Relaxed structures from a DFT study of hexafluorobutadiene adsorbed on bare monoclinic HfO2(001)

They can include metastable forms and reference structures, such as a clean host or a free molecule. Learned potentials proposed many of the starting structures, and made any amorphous part.

A slab (C4F6Hf32O64), relaxed in r2SCAN+rVV10 with the first 24 atoms held:
106
Lattice="10.179 0 0 0 10.3684 0 0 0 31" pbc="T T F"
O 4.043 3.686 5
O 9.132 3.686 5
O 4.043 8.87 5
O 9.132 8.87 5
O 1.29 1.035 5.263
O 6.38 1.035 5.263
O 1.29 6.219 5.263
O 6.38 6.219 5.263
Hf 2.806 4.949 5.895
Hf 7.896 4.949 5.895
Hf 2.806 10.133 5.895
Hf 7.896 10.133 5.895
Hf 0.106 2.399 6.099
Hf 5.196 2.399 6.099
Hf 0.106 7.583 6.099
Hf 5.196 7.583 6.099
O 1.55 3.67 6.667
O 6.64 3.67 6.667
O 1.55 8.854 6.667
O 6.64 8.854 6.667
O 3.633 1.3 6.998
O 8.723 1.3 6.998
O 3.633 6.484 6.998
O 8.723 6.484 6.998
O 3.926 3.96 7.587
O 9.012 3.969 7.596
O 9.012 9.146 7.61
O 3.927 9.154 7.575
O 0.88 1.582 7.994
O 5.966 1.599 7.981
O 0.883 6.768 7.972
O 5.971 6.778 7.969
Hf 2.463 2.815 8.471
Hf 7.552 2.813 8.475
Hf 2.475 7.985 8.457
Hf 7.546 7.997 8.482
Hf 4.736 0.243 8.811
Hf 9.844 0.224 8.836
Hf 4.761 5.411 8.808
Hf 9.823 5.435 8.812
O 1.203 4.164 9.301
O 6.316 4.153 9.316
O 1.197 9.295 9.337
O 6.327 9.38 9.291
O 3.184 1.317 9.731
O 8.294 1.315 9.731
O 3.218 6.495 9.701
O 8.285 6.496 9.71
O 3.603 9.05 10.136
O 3.561 3.847 10.186
O 8.668 3.857 10.215
O 8.687 9.057 10.251
O 5.548 1.038 10.643
O 0.49 6.241 10.639
O 5.604 6.225 10.589
O 0.458 0.988 10.68
Hf 2.027 4.927 11.092
Hf 7.147 4.986 11.124
Hf 2.046 10.081 11.131
Hf 7.137 10.173 11.108
Hf 4.391 7.604 11.406
Hf 4.264 2.35 11.485
Hf 9.411 2.373 11.472
Hf 9.488 7.609 11.513
O 5.994 8.764 11.915
O 0.763 3.623 11.967
O 5.749 3.751 11.992
O 0.836 8.834 12.132
O 7.838 1.335 12.347
O 2.882 6.429 12.28
O 8.01 6.47 12.324
O 2.795 1.167 12.359
O 3.305 8.986 12.754
O 3.095 3.862 12.858
O 8.171 3.957 12.899
O 8.246 9.175 13.042
O 5.298 6.707 13.203
O 0.051 1.544 13.347
O 5.144 1.547 13.275
O 0.208 6.721 13.313
Hf 1.951 7.652 13.734
Hf 6.587 2.847 13.775
Hf 1.508 2.843 13.889
Hf 4.179 5.252 13.907
Hf 6.673 8.031 13.858
Hf 9.042 5.464 14.034
Hf 3.835 0.23 14.073
Hf 8.792 0.456 14.133
O 5.426 9.38 14.616
O 0.319 4.198 14.709
O 5.549 4.156 14.792
O 2.812 1.744 14.915
O 2.937 6.375 14.891
O 7.789 6.688 14.931
O 7.659 1.728 15.007
O 2.141 9.418 14.963
F 0.697 7.946 15.696
C 1.24 9.3 15.936
C 0.011 10.17 15.924
F 7.921 9.472 15.952
F 0.419 1.111 16.334
C 9.096 9.675 16.736
F 1.831 9.221 17.137
C 8.905 9.468 18.034
F 7.771 9.118 18.572
F 9.85 9.618 18.919

A slab (C4F6Hf32O64), relaxed in r2SCAN+rVV10 with the first 24 atoms held:
106
Lattice="10.179 0 0 0 10.3684 0 0 0 31" pbc="T T F"
O 4.043 3.686 5
O 9.132 3.686 5
O 4.043 8.87 5
O 9.132 8.87 5
O 1.29 1.035 5.263
O 6.38 1.035 5.263
O 1.29 6.219 5.263
O 6.38 6.219 5.263
Hf 2.806 4.949 5.895
Hf 7.896 4.949 5.895
Hf 2.806 10.133 5.895
Hf 7.896 10.133 5.895
Hf 0.106 2.399 6.099
Hf 5.196 2.399 6.099
Hf 0.106 7.583 6.099
Hf 5.196 7.583 6.099
O 1.55 3.67 6.667
O 6.64 3.67 6.667
O 1.55 8.854 6.667
O 6.64 8.854 6.667
O 3.633 1.3 6.998
O 8.723 1.3 6.998
O 3.633 6.484 6.998
O 8.723 6.484 6.998
O 3.925 3.964 7.592
O 9.014 3.966 7.595
O 3.92 9.148 7.596
O 9.014 9.149 7.582
O 0.884 1.575 7.982
O 5.974 1.581 7.977
O 0.89 6.762 7.961
O 5.974 6.77 7.971
Hf 2.462 2.807 8.467
Hf 7.552 2.809 8.472
Hf 2.473 7.973 8.473
Hf 7.55 8.004 8.47
Hf 4.746 0.234 8.822
Hf 9.838 0.221 8.825
Hf 4.752 5.422 8.811
Hf 9.847 5.425 8.807
O 6.296 4.14 9.316
O 1.217 4.158 9.301
O 6.286 9.328 9.334
O 1.188 9.28 9.352
O 3.169 1.292 9.724
O 8.276 1.298 9.734
O 3.221 6.484 9.696
O 8.32 6.509 9.697
O 3.566 3.84 10.197
O 8.654 3.83 10.204
O 3.591 9.038 10.2
O 8.672 9.052 10.157
O 0.443 1.004 10.647
O 5.55 1.046 10.632
O 5.617 6.243 10.623
O 0.545 6.253 10.619
Hf 2.035 4.922 11.106
Hf 7.128 4.924 11.119
Hf 2.045 10.124 11.111
Hf 7.159 10.183 11.12
Hf 9.421 7.577 11.426
Hf 4.272 2.348 11.479
Hf 9.349 2.337 11.5
Hf 4.442 7.627 11.481
O 0.747 3.595 11.943
O 5.76 3.72 12.037
O 5.923 8.919 12.062
O 0.661 9.031 12.169
O 2.793 1.194 12.327
O 8.087 6.324 12.251
O 2.957 6.408 12.285
O 7.767 1.326 12.377
O 8.344 8.961 12.764
O 3.093 3.857 12.901
O 8.201 3.876 12.9
O 3.192 9.012 12.863
O 0.06 1.444 13.292
O 5.102 1.541 13.275
O 0.226 6.722 13.271
O 5.359 6.792 13.289
Hf 6.666 2.74 13.771
Hf 1.463 2.834 13.836
Hf 1.949 7.603 13.817
Hf 4.239 5.269 13.898
Hf 9.816 9.955 13.851
Hf 9.028 5.466 13.986
Hf 6.692 8.225 13.974
Hf 3.837 0.274 14.095
O 5.568 4.083 14.724
O 0.304 4.191 14.673
O 1.065 9.067 14.826
O 5.256 9.353 14.774
O 2.501 1.51 14.906
O 2.967 6.339 14.94
O 7.817 6.748 14.862
O 8.084 9.712 15.089
F 7.899 2.798 15.624
C 7.091 1.464 15.689
F 9.44 0.888 15.814
C 8.105 0.351 15.959
F 4.745 1.492 16.167
C 6.036 1.585 16.654
F 8.077 10.26 17.224
C 6.106 1.873 17.956
F 7.229 2.045 18.593
F 5.07 2.074 18.721

A slab (C4F6Hf32O64), relaxed in r2SCAN+rVV10 with the first 24 atoms held:
106
Lattice="10.179 0 0 0 10.3684 0 0 0 31" pbc="T T F"
O 4.043 3.686 5
O 9.132 3.686 5
O 4.043 8.87 5
O 9.132 8.87 5
O 1.29 1.035 5.263
O 6.38 1.035 5.263
O 1.29 6.219 5.263
O 6.38 6.219 5.263
Hf 2.806 4.949 5.895
Hf 7.896 4.949 5.895
Hf 2.806 10.133 5.895
Hf 7.896 10.133 5.895
Hf 0.106 2.399 6.099
Hf 5.196 2.399 6.099
Hf 0.106 7.583 6.099
Hf 5.196 7.583 6.099
O 1.55 3.67 6.667
O 6.64 3.67 6.667
O 1.55 8.854 6.667
O 6.64 8.854 6.667
O 3.633 1.3 6.998
O 8.723 1.3 6.998
O 3.633 6.484 6.998
O 8.723 6.484 6.998
O 3.933 3.967 7.56
O 9.022 3.965 7.573
O 3.923 9.149 7.581
O 9.009 9.153 7.601
O 0.89 1.572 7.975
O 5.968 1.576 7.979
O 0.878 6.771 7.985
O 5.974 6.774 7.972
Hf 2.485 2.797 8.456
Hf 7.564 2.8 8.451
Hf 2.464 7.995 8.466
Hf 7.559 7.983 8.481
Hf 4.747 0.219 8.828
Hf 9.844 0.234 8.826
Hf 4.752 5.414 8.803
Hf 9.832 5.412 8.819
O 1.206 4.127 9.303
O 6.328 4.176 9.269
O 1.201 9.322 9.341
O 6.282 9.29 9.352
O 8.282 1.293 9.709
O 3.191 6.481 9.707
O 8.283 6.478 9.734
O 3.185 1.288 9.761
O 3.617 3.828 10.097
O 8.691 3.852 10.14
O 3.569 9.031 10.156
O 8.67 9.012 10.211
O 5.569 1.018 10.615
O 0.494 1.058 10.64
O 5.581 6.236 10.643
O 0.471 6.209 10.66
Hf 2.083 4.942 11.054
Hf 7.15 4.943 11.066
Hf 2.051 10.132 11.115
Hf 7.134 10.142 11.115
Hf 4.37 2.396 11.469
Hf 9.398 2.405 11.463
Hf 4.279 7.559 11.476
Hf 9.46 7.574 11.521
O 5.945 3.572 11.893
O 0.749 8.877 12.042
O 0.757 3.733 12.086
O 5.662 9.091 12.163
O 7.934 1.252 12.28
O 2.847 6.372 12.285
O 7.9 6.44 12.384
O 2.796 1.268 12.469
O 3.229 3.881 12.621
O 3.144 8.997 12.744
O 8.251 3.931 12.768
O 8.175 9.074 12.818
O 0.098 1.583 13.239
O 5.236 1.54 13.289
O 5.162 6.78 13.279
O 0.12 6.73 13.417
Hf 1.779 2.689 13.571
Hf 6.749 7.874 13.789
Hf 4.474 10.166 13.838
Hf 6.693 2.919 13.885
Hf 8.979 0.273 13.985
Hf 3.815 5.419 14.009
Hf 8.865 5.473 14.046
Hf 1.527 8.172 13.973
O 5.352 4.223 14.516
O 5.82 9.235 14.846
O 0.105 9.347 14.771
O 7.74 1.448 14.903
O 2.663 6.812 14.89
O 0.175 3.827 14.994
F 2.632 3.975 15.011
O 7.835 6.789 14.995
O 2.747 9.78 15.085
F 7.849 4.122 15.257
C 1.671 1.51 15.594
F 3.974 1.142 15.653
C 2.626 0.42 15.917
C 0.15 3.299 16.115
C 0.834 2.067 16.478
F 9.713 3.91 17.081
F 2.719 0.067 17.194
F 0.594 1.687 17.739
